r2SCAN run on rhombohedral Ca3Ag7Al2 (R-3m) finished: unscreened plasma energy of free electrons = 4.28 eV, least unscreened plasma energy over polarisations = 3.94 eV, lowest plasmon = 8.69 eV, plasmonic quality −ε1/ε2 at 633 nm = 1.5, sunlight absorbed by an opaque piece = 23 %, daylight through a 10 nm film = 41 %
r2SCAN run on orthorhombic Nb12RuSn3 (Pmmm) finished: electrons per atom (filled shells, Nb 4d) = 4.3, band centre from the Fermi level (filled shells, Nb 4d) = -2.00 eV, electrons per atom (filled shells, Ru 4d) = 7.1, band centre from the Fermi level (filled shells, Ru 4d) = -2.73 eV, electrons per atom (filled shells, Sn 5s) = 1.2, band centre from the Fermi level (filled shells, Sn 5s) = -8.51 eV
r2SCAN run on tetragonal La6GaAl (I4/mmm) finished: formation energy = -0.3 eV/atom
r2SCAN run on Sc3BC3 (Cmcm) finished: mean interband ε2 from 800 to 2500 nm = 7.0
r2SCAN run on tetragonal ZrCu4Si2 (P42/mnm) finished: formation energy = -0.4 eV/atom
r2SCAN run on orthorhombic La3IrSn2 (Pnma) finished: states at the Fermi level per eV per atom of its element (La 5d) = 0.21, states at the Fermi level per eV per atom of its element (La 4f) = 0.028, states at the Fermi level per eV per atom of its element (Ir 5d) = 0.10, states at the Fermi level per eV per atom of its element (Sn 5s) = 0.005, states at the Fermi level per eV per atom of its element (Sn 5p) = 0.14
r²SCAN+rVV10 run on hexagonal SrZn3Sb3 (P63/m), 121Sb Mössbauer effect finished: isomer shift against InSb (Sb) = 0.50 mm/s, quadrupole coupling (Sb) = -3.76 mm/s, field gradient Vzz (Sb) = 8.57 ×10²¹ V/m², field gradient's asymmetry (Sb) = 0.30
r2SCAN run on tetragonal Ba2Cu3InGe4 (P-4m2) finished: states at the Fermi level per eV per atom of its element (Ba 5d) = 0.31, states at the Fermi level per eV per atom of its element (Cu 3d) = 0.15, states at the Fermi level per eV per atom of its element (In 5s) = 0.030, states at the Fermi level per eV per atom of its element (In 5p) = 0.10, states at the Fermi level per eV per atom of its element (Ge 4s) = 0.030, states at the Fermi level per eV per atom of its element (Ge 4p) = 0.47
r2SCAN run on trigonal Tl3AgBe2F8 (P-3m1) finished: electrons per atom (filled shells, Tl 6s) = 1.8, band centre from the valence band top (filled shells, Tl 6s) = -1.99 eV, electrons per atom (filled shells, Tl 6p) = 0.4, band centre from the valence band top (filled shells, Tl 6p) = -3.37 eV, electrons per atom (filled shells, Ag 4d) = 9.9, band centre from the valence band top (filled shells, Ag 4d) = -0.54 eV
r2SCAN run on hexagonal Ni6BAs2 (P-62m) finished: unscreened plasma energy of free electrons = 3.69 eV, least unscreened plasma energy over polarisations = 3.01 eV, lowest plasmon = 21.31 eV, sunlight absorbed by an opaque piece = 42 %, daylight through a 10 nm film = 19 %, width of hyperbolic range = 0.00 eV
r2SCAN run on rhombohedral Mg2AgZn16 (R3m) finished: bulk modulus = 85 GPa
r²SCAN+SOC run on tetragonal Fe2Pt3Cu (P4/mmm) finished: magnetic anisotropy constant = 6.29 MJ/m³, magnetic anisotropy energy = 1.6 meV per magnetic atom, magnetic anisotropy field = 15 T, magnetic hardness parameter = 2.67, bound on the energy product = 221 kJ/m³, spin magnetisation = 1.05 T
r2SCAN run on trigonal BiGaSeO6 (P-31c) finished: mean Bader charge (Bi) = 2.13 e, mean Bader charge (Ga) = 2.02 e, mean Bader charge (Se) = 2.90 e, mean Bader charge (O) = -1.18 e
r2SCAN run on hexagonal La3NiRh2Sn3 (P-62m) finished: shear modulus = 40.4 GPa, Young's modulus = 106 GPa, Poisson ratio = 0.31, density = 8.45 g/cm³, hydrostatic bulk modulus = 95.2 GPa, universal anisotropy index = 0.10
r2SCAN run on orthorhombic CuZnIn2 (Amm2) finished: resistivity times mean free path along worst axis = 11.1 ×10⁻¹⁶ Ω m²
r²SCAN+SOC run on monoclinic Hg2Cr2O8·H2O (C2/c) finished: r2SCAN gap with the coupling = 2.34 eV